(100)-oriented TiWO₅ surface (Pmn2₁), t_film = 5.7 Å | PBE | ionization energy 7.10 eV
(11-20)-oriented Cd₃S₂Se surface (P3m1), t_film = 8.5 Å | PBE+D3(BJ) (remark: doubtful: it includes the strain energy of another functional's geometry) | surface energy 0.48 J/m2
HfTi₂NbSi₈ (Pm), neutral missing Si atom (site 7 of 8), 24-atom supercell, referenced to the pure elements | PET-MAD-S 1.6 (machine-learned potential) | formation energy 1.43 eV
SnGeCr₂Te₆, nanosheet | HSE06 (remark: doubtful: it includes the strain energy of another functional's geometry) | energy of mixing from GeCrTe3 and SnCrTe3 as such sheets 5.371 meV/atom
AgTe3 (Im-3m) | PBE (remark: doubtful) | density of states within about 0.4 eV of the Fermi level 0.519 states/eV per atom
IrPtPd₂Si₄ (Pm), neutral O in an interstitial position, 32-site supercell | PBEsol | density of states within about 0.4 eV of the Fermi level 0.205 states/eV per atom
Co₃NiSi₈ (Cmmm), neutral missing Co atom (site 1 of 2), 24-atom supercell, referenced to the pure elements | PBE | formation energy 2.80 eV
(010)-oriented B27 titanium monosilicide surface, t_film = 7.2 Å | LDA | work function 3.95 eV
D019 Ti3Sn (P63/mmc), (0001) surface, 7.0 Å film | RPBE (remark: doubtful: it includes the strain energy of another functional's geometry) | surface energy 1.53 J/m2
chalcopyrite LiInTe2 (I-42d), neutral In vacancy, 32-atom cell, from the pure elements | AM05 (remark: doubtful: it includes the strain energy of another functional's geometry) | formation energy 2.62 eV
ZrTaN₂ (P-6m2), Hf atom occupying a Zr lattice site, 1/9 substitution | PET-MAD-S 1.6 (machine-learned potential) | substitution energy 0.08 eV
(001)-oriented rock-salt cesium chloride surface, t_film = 6.9 Å | PBEsol | mean distance to the nearest neighbour 3.359 Å | distance between the film's outermost nuclei 3.407 Å | shortest distance between two atoms 3.359 Å
BeGeAs2 (R3m) | PET-MAD-S 1.6 (machine-learned potential) | shear modulus (Hill average) 49.03 GPa | Young's modulus (Hill average) 118.4 GPa | elastic constant C11 143.2 GPa | elastic constant C12 37.44 GPa | elastic constant C13 26.45 GPa | elastic constant C33 140.8 GPa
AsSbSe₂Te (R3m), nanosheet, number of layers: 1 | PBE+D3 (remark: doubtful) | ionization energy 5.43 eV
PdTiMoS6 (Cm), sheet, 3 layers | PBE+D3(BJ) | cleavage energy 0.62 J/m2
aluminum antimonide (P3m1), neutral Al-on-Sb antisite, biaxially strained by +1% in the (0001) plane, cell of 36 atoms | PBE | mean outward shift of the defect site's first shell of neighbours -0.082 Å | largest shift of a host atom 0.099 Å
SnBiSbTe₄ (C2/m) | HSE06@PBE | calculated smallest direct gap 0.640 eV
Zr₂SnSiO₈ (I-4m2) | r²SCAN (remark: doubtful: it includes the strain energy of another functional's geometry) | formation energy -3.00 eV/atom
Mo₄S₃Se₂Te₃ (Cm), neutral missing Mo atom (next to 1 S, 2 Se and 3 Te), 24-atom supercell, referenced to the pure elements | rev-vdW-DF2 | formation energy 3.54 eV
molybdenum phosphide, slab cut parallel to the (10-10) plane, approx. thickness 8 Å, C instead of the outermost P | PBE | work function 4.20 eV
zinc metastannate (C2/m) | r²SCAN (remark: doubtful) | hole mass (harmonic mean over directions) 6.177 m_e
δ-NbNi₃ | PBEsol | density of states within about 0.2 eV of the Fermi level 0.649 states/eV per atom
(101)-oriented RuNiSi₄ surface (P4/mmm), t_film = 9.5 Å | r²SCAN | density of states within about 0.2 eV of the Fermi level 0.490 states/eV per atom
TaNbC₂ (R-3m) | PBE | lattice constant a 3.168 Å | lattice constant c 15.54 Å | density 10.99 g/cm³ | mean distance to the nearest neighbour 2.236 Å | shortest distance between two atoms 2.231 Å